Simulation summary

Au₃Sn₂Sb₂ in No. 12, Pd substitutional on Au (7-fold site), 1 of 12 replaced by GGA-PBEsol → density of states within about 0.4 eV of the Fermi level 0.419 states/eV per atom
TiNbCAs in No. 164 by AM05 → density of states within about 0.4 eV of the Fermi level 0.293 states/eV per atom
CaRuZn in No. 12 by HSE06 hybrid DFT → density of states within about 0.4 eV of the Fermi level 0.442 states/eV per atom
ζ′-Au₅Sn by DFT-LDA → density of states within about 0.4 eV of the Fermi level 0.275 states/eV per atom
W₂Mo₅C₇ in No. 187, Si substitutional on C (site 2 of 4), doped with 4.76% silicon by GGA-PBEsol → density of states within about 0.4 eV of the Fermi level 0.237 states/eV per atom
TaWMo2N4 in C2, neutral N vacancy (next to 3 Mo, 1 Ta and 2 W), 24-atom cell by HSEsol → density of states within about 0.4 eV of the Fermi level 0.300 states/eV per atom
Sn₈Ge₃Si₅ in No. 6, Bi substitutional on Sn (site 7 of 8), 1 of 16 replaced by vdW-DF2 → density of states within about 0.4 eV of the Fermi level 0.163 states/eV per atom
Ti₂Ta₂NbRu₅ in No. 123, Fe substitutional on Ru (13-fold site), 1 of 20 replaced by GGA-PBEsol → density of states within about 0.4 eV of the Fermi level 0.666 states/eV per atom, spin polarisation near the Fermi level 1.14 %, net spin moment of the cell 1.57 μB, largest spin moment on one atom 1.549 μB
Ta4Rh3 in P6/mmm, neutral Ta vacancy (15-fold site), 28-atom cell by HSE06 hybrid DFT → density of states within about 0.4 eV of the Fermi level 0.522 states/eV per atom
Zr₃N₂S in No. 194, Br substitutional on S, 1 of 6 replaced by HSE06 hybrid DFT (remark: doubtful: the cell isn't fully relaxed) → density of states within about 0.4 eV of the Fermi level 0.233 states/eV per atom
BaSr₃Ni₂O₈ in No. 38 by GGA-PBEsol → density of states within about 0.4 eV of the Fermi level 0.931 states/eV per atom, spin polarisation near the Fermi level -25.57 %, largest spin moment on one atom 0.303 μB, energy of mixing from Ba2NiO4 and Sr2NiO4 in the I4/mmm structure 8.240 meV/atom
La₈P₄Se₃ in No. 12 by r2SCAN+D4 → density of states within about 0.4 eV of the Fermi level 0.553 states/eV per atom
Ca₃Ir₂B in No. 15, neutral B vacancy defect, supercell of 24 atoms by GGA-PBEsol → density of states within about 0.4 eV of the Fermi level 0.442 states/eV per atom
B2 VRu by r2SCAN meta-GGA → density of states within about 0.4 eV of the Fermi level 1.576 states/eV per atom
Y₉In₃O₂ in No. 164 by MS1 → density of states within about 0.4 eV of the Fermi level 0.787 states/eV per atom
VPd₃ in No. 221 by optB88-vdW → density of states within about 0.4 eV of the Fermi level 1.069 states/eV per atom, spin polarisation near the Fermi level 71.33 %, largest spin moment on one atom 1.360 μB
Co₆Fe₃Al₂In in No. 71 by vdW-DF-cx → density of states within about 0.4 eV of the Fermi level 0.536 states/eV per atom, spin polarisation near the Fermi level -17.25 %, largest spin moment on one atom 2.751 μB
Sc₂CoGa in No. 123, Rh substitutional on Co, 1 of 8 replaced by GGA-PBEsol → density of states within about 0.4 eV of the Fermi level 0.555 states/eV per atom, spin polarisation near the Fermi level 5.91 %, net spin moment of the cell 3.914 μB, largest spin moment on one atom 0.760 μB
GaBi in No. 10 by r2SCAN meta-GGA (remark: doubtful) → density of states within about 0.4 eV of the Fermi level 0.434 states/eV per atom
Mg5PdIn in P4/mmm, Cd substituting for In, 1 in 4 by GGA-PBEsol → density of states within about 0.4 eV of the Fermi level 0.369 states/eV per atom
CaMg₃Zn₈ in No. 8, Cd substitutional on Mg (next to 3 Ca, 1 Mg and 12 Zn), 1 of 9 replaced by r2SCAN+SOC → density of states within about 0.4 eV of the Fermi level 0.285 states/eV per atom
Sr2Au3Sn4Ge in C222, Pt substituting for Au (5-fold site), 1 in 9 by r2SCAN+SOC → density of states within about 0.4 eV of the Fermi level 0.326 states/eV per atom
TiTaCr₄ in No. 216, Sc substitutional on Ti, 1 of 4 replaced by GGA-PBEsol → density of states within about 0.4 eV of the Fermi level 0.688 states/eV per atom
Ir₄CuGa₃ in No. 69 by r2SCAN+SOC → density of states within about 0.4 eV of the Fermi level 0.371 states/eV per atom
Au₃Ag₇Zn in No. 143, neutral Zn-on-Ag antisite defect (next to 9 Ag and 3 Au), supercell of 33 atoms by r2SCAN meta-GGA (remark: doubtful) → density of states within about 0.4 eV of the Fermi level 0.251 states/eV per atom
trirutile WV₂O₆, Ta substitutional on vanadium, 1 of 8 replaced by HSE06 hybrid DFT (remark: doubtful: the cell isn't fully relaxed) → density of states within about 0.4 eV of the Fermi level 0.021 states/eV per atom, spin polarisation near the Fermi level 97.26 %, net spin moment of the cell 16 μB, largest spin moment on one atom 2.108 μB
Ti3AuC in Pm-3m by AM05 → density of states within about 0.4 eV of the Fermi level 0.720 states/eV per atom
Zr6FeGa2 in P-62m, neutral N interstitial, 27-atom cell by GGA-PBEsol → density of states within about 0.4 eV of the Fermi level 0.950 states/eV per atom
NiCu₃Al₄ in No. 65 by r2SCAN meta-GGA → density of states within about 0.4 eV of the Fermi level 0.181 states/eV per atom
cubic perovskite BaMoO3 in Pm-3m, Te substituting for Mo, 1 in 8 by GGA-PBEsol → density of states within about 0.4 eV of the Fermi level 0.359 states/eV per atom
La₆RuIr₂Rh in No. 146, Hf substitutional on La (site 2 of 2), 1 of 18 replaced by HSE06 hybrid DFT → density of states within about 0.4 eV of the Fermi level 0.467 states/eV per atom
Zr₆GaAl in No. 187, neutral Al-on-Ga antisite defect, supercell of 48 atoms by GGA-PBEsol → density of states within about 0.4 eV of the Fermi level 0.878 states/eV per atom